| Formula | System | Theory | Remark | Result |
|---|---|---|---|---|
| amorphous form of AlF₃ | reaction AlBr* + F* + HBr(g) → AlBr2* + HF(g) at a top Al atom (originally bonded to 5 F), periodic surface cell, 1.39 nm² in area | HSE06-D3(BJ)//r2SCAN+rVV10 | not checked against measurements; one site of one small amorphous model | reaction energy for uptake of the ligand 0.31 eV |
| bare (111)-oriented Cu | band of the C-C stretch of CH bonded to two C (mixed with the bend of CH bonded to two C; the 3rd highest in wavenumber of 3 such; one mode per cell) at the reacting site after the step aniline → NHPh* + H* (aniline dissociates at a bond to H), computational cell 0.9 nm² in area | rev-vdW-DF2 | the product may have lower forms | average length of the stretching bonds 1.399 Å |
| low quartz (silica) | (N_O + Hᵢ) complex, lowest-energy configuration for each charge state | DD-r2SCAN | the supercell may bias an open shell's anisotropy; not checked against measurements | sensitivity of the defect formation energy to biaxial tensile strain in the (001) plane, charge state +1, electron chemical potential at the VBM 2 meV/%; strain derivative of the defect formation energy for uniaxial stress along [100] (tensile strain positive), charge state +1, EF at the VBM, minimum over defect orientations -12 meV/%; upper limit over orientations of the formation energy vs. tensile strain slope, uniaxial stress along [100], charge +1, Fermi energy at the valence band edge 14 meV/% |
| the reaction Ru(CO)4* → Ru(CO)3* + CO* on Al-terminated RuAl(100) | - | rev-vdW-DF2 | it probably has a faster way to split | breaking Ru-C bond distance at the TS 2.36 Å; imaginary frequency of the transition state (magnitude, rigid slab) 94 cm-1; net charge on the adsorbate at the saddle point (Bader partitioning) -1.88 e; ΔE_ZPE‡ for the forward reaction -0.01 eV |